DFT results

IrB₃S₃ (Cmc2₁, #36) by r²SCAN -> energy above competing phases 64 meV/atom
Rh₂CsGe₂ (I4/mmm, #139) by r²SCAN -> magnetic moment 0.0 μB per atom